First-principles data

r2SCAN+D3(BJ)-ATM run on CuAu-ordered InGaP2 in P-4m2 finished: energy relative to the composition-weighted average of InP and GaP in their F-43m forms = 28.48 meV per atom